First-principles data

## gas-phase dissociative electron attachment e⁻ + GeMe(NH2)3 → Ge(NH2)3⁻ + CH3
PBE0-D3(BJ)//ωB97X-D3(BJ) results
remark: not checked against measurements
thermochemical threshold energy at 0 K: 1.83 eV

## pristine Mo(110), In atom (in CH3In; bonded to C, and to 4 Mo of the surface) of reacted InMe3 (split into CH3In (on Mo) and 2 × CH3 (on Mo)), areal coverage of 0.89 per square nanometer
r²SCAN on r²SCAN+rVV10 geometries results
remark: other products may be lower
Bader charge of In (ground state): 0.32 e
Bader charge of In (with the core hole, counting its charge): 0.15 e
adsorbate's gain of Bader electrons with the core hole (which overstates the charge transfer): 1.14

## rhombohedral ZnInGaO4 (IGZO) (#160), W substitutional on Zn, ordered host, 1×10²⁰ defects per cm³ in charge state +4, excluding free-carrier scattering
PBEsol (partly with r²SCAN force constants) + T-matrix and Boltzmann transport results
remark: the same calculation in r2SCAN missed its lab check on dopants that give free carriers; the defect's scattering is probably a little low; the real, disordered material conducts heat much less well
mean phonon-defect scattering rate (0.5 THz): 0.15 ns⁻¹
mean phonon-defect scattering rate (1 THz): 2.6 ns⁻¹
mean phonon-defect scattering rate (1.5 THz): 18 ns⁻¹
mean phonon-defect scattering rate (2 THz): 150 ns⁻¹
mean phonon-defect scattering rate (3 THz): 160 ns⁻¹
mean phonon-defect scattering rate (4 THz): 160 ns⁻¹

## gas-phase adduct of RhCl3 with Si2H6 preceding the silylation step that forms Rh(SiH3)Cl2 and SiH3Cl, multiplicity: singlet
ωB97M-V//ωB97X-D3(BJ) results
remark: not checked against measurements; a ground state's spin is unsure
enthalpy at 298 K relative to the separated reactants: -102.3 kJ/mol